Simulation summary

At the PET-MAD-S 1.6 (machine-learned potential) level, PdSbF6 (Fm-3m) shows a lowest zone-centre optic mode frequency (negative when imaginary) of 25.29 cm⁻¹.